Simulation summary

* cubic Ru-Ti-Al compound RuTiAl2 (Fm-3m, #225): DFT-r2SCAN calculated band-gap energy 0.00 eV